Calculated properties

trigonal AuYTe₂ (space group P3m1, no. 156), on the lattice of AuBiTe2; DFT (r2SCAN); calculated band-gap energy 0.42 eV